Computed values

* MoRu$_{2}$Zn (Fm$\bar{3}$m, no. 225), under 10 GPa pressure: PBEsol (remark: without LO-TO splitting) highest-frequency Γ mode without LO–TO splitting 248 cm-1